[PW6B95-D3(BJ)//ωB97X-D3(BJ)] the gas-phase insertion SiCl(CH3)3 + GeH2 → CH3GeH2SiCl(CH3)CH3 (remark: the same calculation in ωB97M-V missed its lab check on activation energies): activation enthalpy at 298 K relative to the separated reactants on the singlet surface = 67.1 kJ mol⁻¹
[r2SCAN+rVV10] bare monoclinic ZrO2(001), etch step (*Cl)3(*O)(*OH)ZrCl → the surface without it + ZrCl4(g) (ZrCl4 leaving; once the site has reacted with 4 HCl), 1.07 nm² cell (remark: the surface is metastable, as it has a lower form): energy of the highest occupied state of the initial slab, referenced to vacuum = -7.43 eV, pre-reaction lowest unoccupied energy level of the slab with respect to vacuum = -3.91 eV, highest occupied eigenvalue of the reacted slab, referenced to the vacuum level, with no gas-phase products present = -6.22 eV, bottom of the slab's unoccupied states relative to vacuum at the end of the step, with any evolved gas removed = -2.25 eV
[r2SCAN+rVV10] SiF4/aminated m-HfO2(001) (3.8 μ-NH2 and 3.8 μ-OH per nm²), coverage 0.95 × 10¹⁴ cm⁻², molecular state (remark: the surface is metastable, as it has a lower form): net Bader charge of the adsorbate = -0.06 e, shift in the local vacuum level above the surface upon adsorption = 1.24 eV
[RPBE-D3(0) on r2SCAN+rVV10 geometries] S/V_C-graphene (one S atom, single vacancy, free-standing sheet) (remark: r2SCAN+rVV10 missed the one such barrier measured; partly strain, at r2SCAN+rVV10's lattice constant): energy at the transition state for passing through, with respect to adsorption on the pristine sheet = -3.30 eV
[HISS] zinc-blende gallium phosphide, P self-interstitial, spin state with total moment 0 μB for defect charge +1 and 1 μB for defect charge 0, metastable form of the defect at charge 0: ΔQ (+1/0) = 4.76 amu^½ Å, max. atomic displacement, +1/0 = 0.53 Å
[rev-vdW-DF2] the reaction AlH(CH3)2Cl* + NiCl* → Al(CH3)2Cl* + NiHCl* on Al-terminated Ni2Al3(10-11) (remark: this method puts whole depositions too far uphill): ΔE_rxn (species adsorbed separately) = -0.01 eV
[r2SCAN-D4/SMD//B3LYP-D4] hydrolysis of the Si–C bond in SiF3-CH(SiH3)2 (a cluster model of SiC or SiCO) by water in aqueous solution, neat H₂O, associative path, 3 added explicit H₂O (remark: this method missed its lab check; a structure keeps a stray imaginary mode): free energy of the product complex with respect to the isolated reactants at 25 °C = -63.1 kJ mol⁻¹
[r2SCAN+rVV10] hydroxylated β-Ga2O3(010) with 5.8 terminal and 5.8 bridging OH/nm², reaction O-H* + In(NMe2)3 → O-In(NMe2)2* + HNMe2 (first ligand exchange), A = 1.37 nm² per surface cell: net charge of the reacting H atom from Bader analysis of the transition state = 0.57 e, net charge of the reacting In atom from Bader analysis of the transition state = 1.70 e, net charge of the reacting N atom from Bader analysis of the transition state = -1.18 e